Compound	System	Method	Remark	Electronic reaction energy ΔEr [eV]	Gibbs reaction energy at 200 °C, all gases at 1 bar each [eV]	Gibbs reaction energy at 300 °C, all gases at 1 bar each [eV]	Gibbs reaction energy at 400 °C, all gases at 1 bar each [eV]
reaction PtSi(s) + Pt(CH3)3Cp(g) → Pt2Si(s) + 9/2 C(s) + 7/2 CH4(g)	-	rev-vdW-DF2	this method missed its lab check, putting depositions too far uphill	-5.64	-6.93	-7.18	-7.41
reaction TaBr5(g) + 2 SiCl4(g) + 13/2 H2(g) → TaSi2(s) + 5 HBr(g) + 8 HCl(g)	-	RPBE//rev-vdW-DF2	this method missed its lab check, putting depositions too far uphill	7.86	5.13	4.57	4.02
the reaction Ru(acac)2(CO)2(g) + 18 O3(g) → Ru(s) + 12 CO2(g) + 7 H2(g) + 18 O2(g)	acac: acetylacetonate	rev-vdW-DF2	this method missed its lab check, putting depositions too far uphill	-57.89	-70.45	-72.84	-75.21
reaction 5 Ni(CH2CHCH2)2(g) + 3/2 [AlCl3]2(g) → Ni5Al3(s) + 11/2 C2H4(g) + 19/2 C2H2(g) + 9 HCl(g)	-	optB88-vdW//rev-vdW-DF2	this method missed its lab check, putting depositions too far uphill	25.71	11.53	8.93	6.33
reaction 3 Rh(Me-amd)(CO)2(g) + 8 SiH3Cl(g) → Rh3Si4(s) + 3 CH3NCCH2(g) + 4 SiCl2(g) + 3 HCN(g) + 6 CO(g) + 33/2 H2(g)	Me-amd: N,N'-dimethylacetamidinate	rev-vdW-DF2	this method missed its lab check, putting depositions too far uphill	13.59	-2.12	-4.91	-7.72
reaction 4 CoAl(s) + Co(iPr-dad)2(g) → 4 AlN(s) + 5 Co(s) + 8 C(s) + 8 CH4(g)	iPr-dad: 1,4-diisopropyl-1,4-diazabutadiene	rev-vdW-DF2	this method missed its lab check, putting depositions too far uphill	-12.35	-17.13	-17.98	-18.80
reaction 3 Mo(C6H6)2(g) + 1/3 Si3H8(g) → Mo3Si(s) + 6 C6H6(g) + 4/3 H2(g)	-	rev-vdW-DF2	this method missed its lab check, putting depositions too far uphill	-5.99	-8.77	-9.34	-9.90
the reaction Ir(acac)3(g) + 15/2 H2(g) → Ir(s) + 6 CO(g) + 9 CH4(g)	acac: acetylacetonate	RPBE//rev-vdW-DF2	this method missed its lab check, putting depositions too far uphill	-3.91	-9.07	-10.21	-11.31
reaction Co(Me-amd)2(g) + SiHCl3(g) → CoSi(s) + 2 CH3NCNCH3(g) + C2H4(g) + 3 HCl(g)	Me-amd: N,N'-dimethylacetamidinate	RPBE//rev-vdW-DF2	this method missed its lab check, putting depositions too far uphill	2.63	-0.45	-1.02	-1.59
reaction 2 [Al(CH3)2Cl]2(g) + NiCl2(g) → NiAl(s) + 3 Al(CH3)Cl2(g) + 5 CH3(g)	-	rev-vdW-DF2	this method missed its lab check, putting depositions too far uphill	6.94	2.87	2.14	1.42
reaction 13/2 Mo(s) + CH3CH(CH3)OH(g) → 3 Mo2C(s) + 1/2 MoO2(s) + 4 H2(g)	-	optB88-vdW//rev-vdW-DF2	not checked against measurements	-1.47	-3.83	-4.13	-4.45
reaction 8 NiSi2(s) + Ni(PF3)4(g) → 9 NiSi(s) + 4 SiP(s) + 3 SiF4(g)	-	RPBE//rev-vdW-DF2	this method missed its lab check, putting depositions too far uphill	-9.81	-11.02	-11.24	-11.46